Within MS1, Hf5 Te4 in I4/m, tetragonal is found to have an electronic density of states near the Fermi level (within about 0.4 eV) of 0.534 states/eV per atom.
Within HSE06, a neutral Ru vacancy in Al3 Cu2 Ru1 in P4/mmm, tetragonal (24-atom cell) (remark: doubtful) is found to have an electronic density of states near the Fermi level (within about 0.4 eV) of 0.225 states/eV per atom.
A neutral Sn antisite on the Ta site in Fe2 Sn1 Ta1 in Fm-3m, cubic (32-atom cell) was studied in PBEsol (remark: not the ground state), where its electronic density of states near the Fermi level (within about 0.4 eV) equals 0.655 states/eV per atom, its spin polarization near E_F equals 50.70 %, its total spin moment per cell equals 7.042 μB and its largest atomic spin magnetic moment equals 0.788 μB.
UTl3 in Pm-3m was studied in r2SCAN+SOC, where its electronic density of states near the Fermi level (within about 0.4 eV) equals 0.613 states/eV per atom, its largest atomic spin magnetic moment equals 2.558 μB and its maximum absolute local orbital moment equals 1.387 μB. Experimentally, it has an ordered moment of 1.6 μB (AuCu3 type, for U, neutron diffraction or Mössbauer).
A neutral Co antisite on the Pt site in Al4 Co1 Ni2 Pt1 in I4/mmm, tetragonal (32-atom cell) was studied in r2SCAN, where its electronic density of states near the Fermi level (within about 0.4 eV) equals 0.338 states/eV per atom, its spin polarization near E_F equals -6.83 %, its total spin moment per cell equals 7.527 μB and its largest atomic spin magnetic moment equals 1.370 μB.
Al7 Cu2 Rh2 in C2/m, monoclinic was studied in PBEsol, where its electronic density of states near the Fermi level (within about 0.4 eV) equals 0.273 states/eV per atom.
A neutral Nb-on-Ti antisite (site 1 of 2) in ZrTi4NbN6 in P2/m (24-atom cell) was studied in PBEsol, where its electronic density of states near the Fermi level (within about 0.4 eV) equals 0.432 states/eV per atom.
Ag substituting for Zn (next to 4 Al, 4 Ta and 4 Zn) in Ta2Zn3Al3 in Pmmm (1 in 12) was studied in PBEsol, where its electronic density of states near the Fermi level (within about 0.4 eV) equals 0.314 states/eV per atom.